{"formula": "RbBrCl2", "sg": "R-3m", "case": "-2% biaxial strain in the (0001) plane", "xc": "r²SCAN", "harmonic average of the effective mass of holes over crystal directions [m_0]": 1.862, "E_strained − E_unstrained [meV/atom]": 3.305, "mean in-plane stress σ_∥ (positive = tensile) [GPa]": -0.770}
{"formula": "rhombohedral lithium hexafluorogermanate", "sg": "No. 146", "xc": "TASK", "remark": "doubtful", "harmonic average of the effective mass of holes over crystal directions [m_0]": 8.385}
{"formula": "triclinic Ba2Cu4Sn2SeS5Te2", "sg": "No. 1", "xc": "PBEsol", "harmonic average of the effective mass of holes over crystal directions [m_0]": 0.702}
{"formula": "Ba2ZnF6", "sg": "I4/mmm", "case": "-2% biaxial strain in the (110) plane", "xc": "PBEsol", "remark": "doubtful", "harmonic average of the effective mass of holes over crystal directions [m_0]": 4.024}
{"formula": "MgGeO3", "sg": "P21/m", "case": "-1.5% uniaxial strain along [010]", "xc": "r²SCAN+D3(BJ)", "harmonic average of the effective mass of holes over crystal directions [m_0]": 3.571, "E_strained − E_unstrained [meV/atom]": 2.721, "uniaxial stress (tension positive) [GPa]": -4.793}
{"formula": "monoclinic C2As2F12N2Te4", "sg": "No. 14", "xc": "HSE06+D3(BJ)", "remark": "doubtful", "harmonic average of the effective mass of holes over crystal directions [m_0]": 4.352}
{"formula": "tetragonal MnGe4Se5", "sg": "No. 79", "xc": "N12", "remark": "not the ground state", "harmonic average of the effective mass of holes over crystal directions [m_0]": 0.381, "single-crystal elastic constant C11 [GPa]": 106.9, "single-crystal elastic constant C12 [GPa]": 11.22, "single-crystal elastic constant C13 [GPa]": 1.42, "single-crystal elastic constant C33 [GPa]": 63.01, "single-crystal elastic constant C44 [GPa]": -110.2}
{"formula": "orthorhombic C14H8Se2", "sg": "No. 61", "xc": "r²SCAN+rVV10", "harmonic average of the effective mass of holes over crystal directions [m_0]": 1.491}
{"formula": "trigonal NaCaLuF6", "sg": "No. 143", "xc": "PBEsol", "remark": "doubtful", "harmonic average of the effective mass of holes over crystal directions [m_0]": 6.022}
{"formula": "Hf3SiO8", "sg": "I-42m", "xc": "AM05", "harmonic average of the effective mass of holes over crystal directions [m_0]": 2.148}
{"formula": "monoclinic FePTe", "sg": "No. 14", "xc": "r²SCAN", "remark": "doubtful: two programs disagree under PBEsol", "harmonic average of the effective mass of holes over crystal directions [m_0]": 1.069}
{"formula": "hexagonal W2MoSe6", "sg": "No. 187", "case": "pressure: 1 GPa", "xc": "GFN1-xTB (tight binding)", "harmonic average of the effective mass of holes over crystal directions [m_0]": 0.693}
{"formula": "rhombohedral BiFeO3", "sg": "R3c", "xc": "HSE06", "remark": "doubtful", "harmonic average of the effective mass of holes over crystal directions [m_0]": 1.728}
{"formula": "trigonal CaSn2Te3", "sg": "No. 164", "xc": "PBEsol", "harmonic average of the effective mass of holes over crystal directions [m_0]": 0.121, "polycrystalline shear modulus in the Voigt-Reuss-Hill approximation [GPa]": 26.36, "modulus of elasticity (Hill average) [GPa]": 66.11, "single-crystal elastic constant C11 [GPa]": 77.35, "single-crystal elastic constant C12 [GPa]": 20.85}
{"formula": "trigonal Ga7AlTe3Se5", "sg": "No. 156", "case": "biaxial ε_∥ = +0.75%, (0001) plane", "xc": "r²SCAN+D3(BJ)", "harmonic average of the effective mass of holes over crystal directions [m_0]": 0.301, "E_strained − E_unstrained [meV/atom]": 0.918, "mean in-plane stress σ_∥ (positive = tensile) [GPa]": 0.818}
{"formula": "monoclinic CdAlInS2Te2", "sg": "No. 5", "xc": "AM05", "harmonic average of the effective mass of holes over crystal directions [m_0]": 0.354}
{"formula": "NiAs-type magnesium telluride", "sg": "No. 194", "case": "uniaxial strain ∥ [1-100]: +1%", "xc": "r²SCAN", "harmonic average of the effective mass of holes over crystal directions [m_0]": 0.342, "E_strained − E_unstrained [meV/atom]": 0.533, "uniaxial stress (tension positive) [GPa]": 0.657}
{"formula": "rhombohedral Sr4CaTe5", "sg": "No. 166", "xc": "TM", "harmonic average of the effective mass of holes over crystal directions [m_0]": 0.374}
{"formula": "rhombohedral Ba2BiSbO6", "xc": "rMS-RPBEl", "harmonic average of the effective mass of holes over crystal directions [m_0]": 0.785}
{"formula": "O1-nickel(IV) oxide", "sg": "No. 164", "case": "uniaxial strain ∥ [1-100]: +1.6%", "xc": "rVV10", "remark": "doubtful: it relaxed to a cell whose proportions differ from the given one's by over 8%", "harmonic average of the effective mass of holes over crystal directions [m_0]": 3.125, "E_strained − E_unstrained [meV/atom]": 2.315, "uniaxial stress (tension positive) [GPa]": 4.760}
{"formula": "monoclinic Ca2LaLuCu2Se6", "sg": "No. 6", "xc": "PBEsol", "remark": "doubtful", "harmonic average of the effective mass of holes over crystal directions [m_0]": 0.880}
{"formula": "orthorhombic MgZn3STe3", "sg": "No. 38", "xc": "BLYP", "harmonic average of the effective mass of holes over crystal directions [m_0]": 0.256}
{"formula": "InCuGeS3", "sg": "Ama2", "xc": "r²SCAN", "harmonic average of the effective mass of holes over crystal directions [m_0]": 0.924}
{"formula": "C6H2Br2N2O", "sg": "P212121", "case": "at 2 GPa", "xc": "r²SCAN+D3(BJ)-ATM", "remark": "doubtful", "harmonic average of the effective mass of holes over crystal directions [m_0]": 5.825}
{"formula": "orthorhombic AgCd2GaS4", "sg": "No. 31", "case": "uniaxial strain ∥ [001]: -2.4%", "xc": "r²SCAN", "harmonic average of the effective mass of holes over crystal directions [m_0]": 0.530, "E_strained − E_unstrained [meV/atom]": 3.237, "uniaxial stress (tension positive) [GPa]": -1.709}
{"formula": "BaSrTi2Sn4O12", "sg": "I4mm", "case": "-2% biaxial strain in the (001) plane", "xc": "PBEsol", "harmonic average of the effective mass of holes over crystal directions [m_0]": 0.678, "E_strained − E_unstrained [meV/atom]": 1.393, "mean in-plane stress σ_∥ (positive = tensile) [GPa]": -0.827}
{"formula": "trigonal K3BiAs6Se12", "sg": "No. 147", "case": "[1-100] axis strained by +2%, remaining dimensions unchanged", "xc": "r²SCAN", "remark": "doubtful", "harmonic average of the effective mass of holes over crystal directions [m_0]": 1.444}
{"formula": "corundum-type diindium trioxide", "sg": "No. 167", "case": "uniaxial strain ∥ [1-100]: -4.5%", "xc": "HSE06", "remark": "doubtful", "harmonic average of the effective mass of holes over crystal directions [m_0]": 1.327}
{"formula": "triclinic C9H4Cl3IO", "sg": "No. 2", "case": "pressure: 6 GPa", "xc": "r²SCAN+D3(BJ)-ATM", "harmonic average of the effective mass of holes over crystal directions [m_0]": 1.984}
{"formula": "orthorhombic carbon dioxide", "sg": "No. 64", "case": "pressure: 1 GPa", "xc": "r²SCAN+rVV10", "harmonic average of the effective mass of holes over crystal directions [m_0]": 2.455}
{"formula": "trigonal Ba3P2O2Se6", "sg": "No. 164", "xc": "r²SCAN", "remark": "doubtful", "harmonic average of the effective mass of holes over crystal directions [m_0]": 0.656}
{"formula": "orthorhombic CsKS", "sg": "No. 62", "xc": "MS-PBEl", "harmonic average of the effective mass of holes over crystal directions [m_0]": 2.134}